First-principles data

With transition-state theory on HSE06-D3(BJ)//r2SCAN+rVV10, we obtain for the reaction O-Hf(MeCp)2(OMe)* + H2S → O-Hf(MeCp)2(SH)* + MeOH (co-reactant's ligand exchange; following O-H* + Hf(MeCp)2Me(OMe) → O-Hf(MeCp)2(OMe)* + CH4; the grafted Hf is bonded to one O of the surface) on α-cristobalite SiO2(101) surface with a single-silanol density of 4.9 nm⁻² (in-plane supercell area 1.63 nm²) (remark: r2SCAN+rVV10 missed its lab check on barriers; a higher saddle may lie on the way) a lg(r/s⁻¹) per free surface site, gas → TS, 1 Torr, 100 °C of -6.5, a lg(r/s⁻¹) per free surface site, gas → TS, 1 Torr, 200 °C of -4.7, a lg(r/s⁻¹) per free surface site, gas → TS, 1 Torr, 300 °C of -3.4, a lg(r/s⁻¹) per free surface site, gas → TS, 1 Torr, 400 °C of -2.5, a common logarithm of the rate constant in s⁻¹ for the adsorbed reactant to cross the barrier at 100 °C of -2.6 and a common logarithm of the rate constant in s⁻¹ for the adsorbed reactant to cross the barrier at 200 °C of 0.5.
With transition-state theory on RPBE//r2SCAN+rVV10, we obtain for the etch step (*Ge)(*Si)SiCl2 + Cl2(g) → (*Si)SiCl3 + *GeCl (Cl2 breaking the Si-Ge back bond; once the site has reacted with 1 Cl2; Ge in place of one of the site's Si neighbours) on (2×1)-reconstructed Si(100) carrying one Cl on every dimer atom (1.18 nm² slab cell) (remark: r2SCAN+rVV10 missed its lab check on barriers; a lower path may exist; includes the strain of a crowded layer) a log10 of the pseudo-first-order rate constant in s⁻¹ per free site, from the gas at 1 Torr and 25 °C of -20.1, a log10 of the pseudo-first-order rate constant in s⁻¹ per free site, from the gas at 1 Torr and 250 °C of -10.4 and a log10 of the pseudo-first-order rate constant in s⁻¹ per free site, from the gas at 1 Torr and 600 °C of -5.1.